First-principles data

Compound & Symmetry & Functional & Calculated absorption threshold measured from the band-gap energy [eV] & Direct optical absorption onset E_onset at 10 μm⁻¹ [eV] & Direct-transition absorption coefficient α(589 nm) [per μm] & Ideal solar conversion efficiency of a 0.5 micron thick PV cell without phonon-assisted absorption [%] \\
\hline
I₂Sn₂Te & R3̄m & r2SCAN+rVV10 shifted to the HSE06 gap & 0.39 & 1.96 & 15 & 24.3 \\